SrSnS2(010) (Cm, no. 8), 11.7 Å film by DFT (LDA) => ionization potential 4.20 eV
MgCdZnSe3(11-20) (P3m1, no. 156), 6.2 Å film by DFT-PBEsol => ionization potential 5.74 eV
AgSCO3F3 (R-3, no. 148), nanosheet, 2 layers by r2SCAN+D3(BJ) => ionization potential 7.04 eV
TiSiO4 (P-421m), (100) surface, 4.4 Å film by r2SCAN+D3(BJ)-ATM => ionization potential 8.36 eV